Q: What does HSE06 (partly with r2SCAN force constants) + T-matrix and Boltzmann transport give for vanadium substituting for Si in 4H-CSi (space group P6_3mc) (4H, Si(k) site, charge state -1, 2 unpaired electrons, free-carrier scattering neglected, directionally averaged) (remark: the same calculation in r2SCAN missed its lab check on dopants that give free carriers; the defect's scattering is probably a little low; leaves out scattering by the defect's spin or reorientation; from a small supercell, whose images affect the defect strongly)?
A: The threshold defect concentration (lowering the lattice thermal conductivity at 300 K by 10%) is 4.1e+18 cm⁻³ and the threshold defect concentration (lowering the lattice thermal conductivity at 300 K by 50%) is 9.7e+19 cm⁻³.